DFT results

According to r²SCAN+U, V$_{2}$MgO$_{4}$ (space group I4$_{1}$/a) has a G-modulus of 71 GPa and a Young's modulus E of 187 GPa.